Computed values

- WO$_{2}$(OH)$_{2}$(H$_{2}$O)$_{2}$ + C$_{6}$H$_{8}$O$_{7}$ = WO(C$_{6}$H$_{6}$O$_{7}$)(OH)$_{2}$ + 3 H$_{2}$O (aqueous), ligand, in any protonation state: citrate: ωB97M-V/C-PCM//B3LYP-D4 with no outer waters (remark: not checked against measurements, and ωB97M-V/SMD's mean absolute error on binding constants is 8.1 log units) log K at 25 °C 8.8
- [VO$_{2}$Cl(OH)]⁻(aq) + Cl⁻(aq) + H⁺(aq) ⇌ [VO$_{2}$Cl$_{2}$]⁻(aq) + H$_{2}$O: PBE0-D3(BJ)/SMD//B3LYP-D4 with no outer waters and a literature proton hydration energy (remark: not checked against measurements, and ωB97M-V/SMD's mean absolute error on binding constants is 8.1 log units) log K at 25 °C 7.8
- aqueous equilibrium [TaO(OH)4(H2O)]⁻ + C2H2O4 ⇌ [Ta(C2O4)(OH)4]⁻ + 2 H2O, ligand, in any protonation state: oxalate: DLPNO-CCSD(T)/CBS//B3LYP-D4 plus ωB97M-V/SMD solvation with no outer waters (remark: not checked against measurements, and ωB97M-V/SMD's mean absolute error on binding constants is 8.1 log units) log K at 25 °C 15.4
- aqueous equilibrium [MoO3(OH)]⁻ + C3H6O3 ⇌ [MoO2(C3H4O3)(OH)(H2O)]⁻, ligand, in any protonation state: L-lactate: PBE0-D3(BJ)/SMD//B3LYP-D4 with no outer waters (remark: not checked against measurements, and ωB97M-V/SMD's mean absolute error on binding constants is 8.1 log units) log K at 25 °C 0.6
- reaction [Pt(OH)$_{4}$(H$_{2}$O)$_{2}$] + Cl⁻ + H⁺ ⇌ [PtCl(OH)$_{3}$(H$_{2}$O)$_{2}$] + H$_{2}$O in aqueous solution: DLPNO-CCSD(T)/CBS//B3LYP-D4 plus ωB97M-V/SMD solvation with no outer waters and a literature proton hydration energy (remark: not checked against measurements, and ωB97M-V/SMD's mean absolute error on binding constants is 8.1 log units) log K at 25 °C 16.2
- the aqueous equilibrium [Zr(OH)2(H2O)6]²⁺ + NH2OH ⇌ [Zr(NH2O)(OH)(H2O)5]²⁺ + 2 H2O, ligand, in any protonation state: hydroxylamine: PBE0-D3(BJ)/SMD//B3LYP-D4 with 12 explicit outer waters (remark: not checked against measurements, and ωB97M-V/SMD's mean absolute error on binding constants is 1.8 log units) log K at 25 °C 9.0
- [Ge(HO$_{2}$)(OH)$_{3}$(H$_{2}$O)](aq) + H$_{2}$O$_{2}$(aq) = [Ge(HO$_{2}$)$_{2}$(OH)$_{2}$(H$_{2}$O)](aq) + H$_{2}$O, ligand, in any protonation state: peroxide: DLPNO-CCSD(T)/CBS//B3LYP-D4 plus ωB97M-V/SMD solvation with no outer waters (remark: not checked against measurements, and ωB97M-V/SMD's mean absolute error on binding constants is 8.1 log units) log K at 25 °C -3.5
- aqueous equilibrium [MoO3(OH)]⁻ + C2H4O3 ⇌ [MoO2(C2H2O3)(OH)(H2O)]⁻, ligand, in any protonation state: glycolate: r2SCAN-D4/SMD//B3LYP-D4 with 12 explicit outer waters (remark: not checked against measurements, and ωB97M-V/SMD's mean absolute error on binding constants is 1.8 log units) log K at 25 °C 5.1
- [Zr(OH)$_{4}$(H$_{2}$O)$_{2}$](aq) + CH$_{2}$O$_{2}$(aq) = [Zr(CHO$_{2}$)(OH)$_{3}$(H$_{2}$O)$_{2}$](aq) + H$_{2}$O, ligand, in any protonation state: formate: ωB97M-V/SMD//B3LYP-D4 with no outer waters (remark: not checked against measurements, and ωB97M-V/SMD's mean absolute error on binding constants is 8.1 log units) log K at 25 °C 5.9, standard molar Gibbs energy of reaction at 25 °C -33.9 kJ/mol
- aqueous equilibrium [MoO3(OH)]⁻ + C2H5NO2 ⇌ [MoO3(C2H4NO2)(H2O)]⁻, ligand, in any protonation state: glycinate: ωB97M-V/SMD//B3LYP-D4 with 12 explicit outer waters (remark: not checked against measurements, and ωB97M-V/SMD's mean absolute error on binding constants is 1.8 log units) log K at 25 °C 1.1, standard molar Gibbs energy of reaction at 25 °C -6.4 kJ/mol
- [Hf(OH)$_{2}$(H$_{2}$O)$_{6}$]²⁺ + C$_{2}$H$_{8}$O$_{7}$P$_{2}$ = [Hf(C$_{2}$H$_{6}$O$_{7}$P$_{2}$)(H$_{2}$O)$_{6}$]²⁺ + 2 H$_{2}$O (aqueous), ligand, in any protonation state: 1-hydroxyethane-1,1-diphosphonate: ωB97M-V/SMD//B3LYP-D4 with no outer waters (remark: not checked against measurements, and ωB97M-V/SMD's mean absolute error on binding constants is 8.1 log units) log K at 25 °C 18.3, standard molar Gibbs energy of reaction at 25 °C -104.4 kJ/mol
- [Ta(H$_{3}$SiO$_{4}$)(OH)$_{4}$(H$_{2}$O)](aq) + H$_{4}$SiO$_{4}$(aq) = [Ta(H$_{3}$SiO$_{4}$)$_{2}$(OH)$_{3}$(H$_{2}$O)](aq) + H$_{2}$O, ligand, in any protonation state: silicate: PBE0-D3(BJ)/SMD//B3LYP-D4 with no outer waters (remark: not checked against measurements, and ωB97M-V/SMD's mean absolute error on binding constants is 8.1 log units) log K at 25 °C 2.5
- [Hf(OH)$_{4}$(H$_{2}$O)$_{2}$](aq) + HF(aq) = [HfF(OH)$_{3}$(H$_{2}$O)$_{2}$](aq) + H$_{2}$O: LC-ωPBE-D3(BJ)/SMD//B3LYP-D4 with no outer waters (remark: not checked against measurements, and ωB97M-V/SMD's mean absolute error on binding constants is 8.1 log units) log K at 25 °C 12.7
- aqueous equilibrium [ReO3(OH)(H2O)] + Cl⁻ + H⁺ ⇌ [ReO3Cl(H2O)2]: LC-ωPBE-D3(BJ)/SMD//B3LYP-D4 with no outer waters and a literature proton hydration energy (remark: not checked against measurements, and ωB97M-V/SMD's mean absolute error on binding constants is 8.1 log units) log K at 25 °C 2.0
- solution-phase exchange [NbOF$_{3}$(OH)(H$_{2}$O)]⁻ + HF ⇄ [NbOF$_{4}$(H$_{2}$O)]⁻ + H$_{2}$O (solvent: water): ωB97M-V/SMD//B3LYP-D4 with no outer waters (remark: not checked against measurements, and ωB97M-V/SMD's mean absolute error on binding constants is 8.1 log units) log K at 25 °C 8.7, standard molar Gibbs energy of reaction at 25 °C -49.8 kJ/mol
- reaction of [Zr(OH)$_{4}$(H$_{2}$O)$_{2}$] with H$_{2}$PO$_{2}$⁻ and H⁺ in water to give [Zr(H$_{2}$PO$_{2}$)(OH)$_{3}$(H$_{2}$O)$_{2}$] and H$_{2}$O, ligand, in any protonation state: hypophosphite: r2SCAN-D4/SMD//B3LYP-D4 with no outer waters and a literature proton hydration energy (remark: not checked against measurements, and ωB97M-V/SMD's mean absolute error on binding constants is 8.1 log units) log K at 25 °C 13.3